Simulation summary

Q: What does r²SCAN+rVV10 give for the reaction hexyne → C6H9* + H* (by C-H scission; hexyne = 3-hexyne) on Co (0001), bare (in-plane cell area 0.84 nm²)?
A: The Bader charge of the reacting Co atom at the transition state is 0.15 e, the Bader charge of the reacting C atom at the transition state is -0.05 e and the Bader charge of the reacting H atom at the transition state is -0.14 e.